monoclinic Cu-Au-Al compound Cu₄AuAl (space group C2/m) / r²SCAN / interband ε2 at 3 eV 9.1 / interband ε2 at 5 eV 5.1
hexagonal KPt₆AgB₂ (potassium platinum silver boride) (space group P6/mmm) / r²SCAN / interband ε2 at 3 eV 9.4 / interband ε2 at 5 eV 5.7
trigonal Zr-Rh-In compound ZrRh₂In₂ (space group P-3m1) / r²SCAN / interband ε2 at 3 eV 13 / interband ε2 at 5 eV 9.8
hexagonal Ag-Zn-In compound Ag₃Zn₃In (space group P6₃/m) / r²SCAN / interband ε2 at 0.5 eV 129 / interband ε2 at 0.75 eV 59 / interband ε2 at 1 eV 30 / interband ε2 at 1.25 eV 16 / interband ε2 at 1.5 eV 13 / interband ε2 at 2 eV 21
tetragonal Ca-La-Ga compound CaLa₂Ga₃ (space group P4/mmm) / r²SCAN / interband ε2 at 3 eV 9.8 / interband ε2 at 5 eV 4.1
tetragonal La₃Co₂(CN)₂N (space group I4/mmm) / r²SCAN / interband ε2 at 0.5 eV 8.9 / interband ε2 at 0.75 eV 8.5 / interband ε2 at 1 eV 8.7 / interband ε2 at 1.25 eV 8.7 / interband ε2 at 1.5 eV 6.1 / interband ε2 at 2 eV 11
Y2Ni2Al (space group Cmmm) / r²SCAN / interband ε2 at 0.5 eV 60 / interband ε2 at 0.75 eV 47 / interband ε2 at 1 eV 30 / interband ε2 at 1.25 eV 24 / interband ε2 at 1.5 eV 23 / interband ε2 at 2 eV 17
cubic Mg-Ni-Pt-In compound MgNiPtIn (space group F-43m) / r²SCAN / interband ε2 at 3 eV 10 / interband ε2 at 5 eV 6.8
trigonal Ag₃In₂SbSe₆ (space group P-3m1) / r²SCAN / interband ε2 at 0.5 eV 3.8 / interband ε2 at 0.75 eV 1.8 / interband ε2 at 1 eV 2.0 / interband ε2 at 1.25 eV 5.8 / interband ε2 at 1.5 eV 12 / interband ε2 at 2 eV 11
monoclinic Ta₂Cr₃B₄ (tantalum chromium boride) (space group P2₁/c) / r²SCAN / interband ε2 at 0.5 eV 98 / interband ε2 at 0.75 eV 63 / interband ε2 at 1 eV 42 / interband ε2 at 1.25 eV 30 / interband ε2 at 1.5 eV 26 / interband ε2 at 2 eV 20
NiPd2Au (space group R-3m) / r²SCAN / interband ε2 at 0.5 eV 40 / interband ε2 at 0.75 eV 43 / interband ε2 at 1 eV 43 / interband ε2 at 1.25 eV 34 / interband ε2 at 1.5 eV 29 / interband ε2 at 2 eV 20
In2SnSiP4 (space group Fmm2) / r²SCAN / interband ε2 at 0.5 eV 0.00 / interband ε2 at 0.75 eV 0.08 / interband ε2 at 1 eV 3.9 / interband ε2 at 1.25 eV 15 / interband ε2 at 1.5 eV 18 / interband ε2 at 2 eV 9.6
orthorhombic Zr-Au-Zn compound Zr₂AuZn (space group Amm2) / r²SCAN / interband ε2 at 3 eV 11 / interband ε2 at 5 eV 6.1
AcTcPO (space group P4/nmm) / r²SCAN / interband ε2 at 3 eV 6.9 / interband ε2 at 5 eV 4.6
rhombohedral LaFe₂Si (lanthanum iron silicide) (space group R-3m) / r²SCAN / interband ε2 at 3 eV 11 / interband ε2 at 5 eV 6.2
tetragonal Nb-Al compound Nb₃Al₂ (space group P4/mbm) / r²SCAN / interband ε2 at 0.5 eV 56 / interband ε2 at 0.75 eV 38 / interband ε2 at 1 eV 31 / interband ε2 at 1.25 eV 26 / interband ε2 at 1.5 eV 24 / interband ε2 at 2 eV 20
hexagonal EuIn₂As₂ (europium indium arsenide) (space group P6₃/mmc) / r2SCAN+rVV10 / interband ε2 at 3 eV 15 / interband ε2 at 5 eV 11
CaPt4Bi (space group F-43m) / r²SCAN / interband ε2 at 0.5 eV 28 / interband ε2 at 0.75 eV 68 / interband ε2 at 1 eV 93 / interband ε2 at 1.25 eV 40 / interband ε2 at 1.5 eV 26 / interband ε2 at 2 eV 16
orthorhombic Hf-Mn-Fe compound Hf₆MnFe₅ (space group Immm) / r²SCAN / interband ε2 at 0.5 eV 4.7 / interband ε2 at 0.75 eV 9.1 / interband ε2 at 1 eV 17 / interband ε2 at 1.25 eV 19 / interband ε2 at 1.5 eV 21 / interband ε2 at 2 eV 27
tetragonal Sr₂NiO₃Cl (space group P4/nmm) / r2SCAN+U / interband ε2 at 0.5 eV 21 / interband ε2 at 0.75 eV 7.6 / interband ε2 at 1 eV 2.1 / interband ε2 at 1.25 eV 2.4 / interband ε2 at 1.5 eV 1.7 / interband ε2 at 2 eV 0.96
Th2In (space group I4/mcm) / r²SCAN / interband ε2 at 0.5 eV 112 / interband ε2 at 0.75 eV 74 / interband ε2 at 1 eV 61 / interband ε2 at 1.25 eV 45 / interband ε2 at 1.5 eV 34 / interband ε2 at 2 eV 26
monoclinic Ba₃Ir₂Si₄ (barium iridium silicide) (space group C2/m) / r²SCAN / interband ε2 at 3 eV 8.3 / interband ε2 at 5 eV 6.6
tetragonal Zr-Ir-Cu compound Zr₄IrCu (space group P4/mmm) / r²SCAN / interband ε2 at 3 eV 14 / interband ε2 at 5 eV 12
SrMg4In4 (space group P42/nmc) / r²SCAN / interband ε2 at 0.5 eV 80 / interband ε2 at 0.75 eV 62 / interband ε2 at 1 eV 50 / interband ε2 at 1.25 eV 49 / interband ε2 at 1.5 eV 42 / interband ε2 at 2 eV 26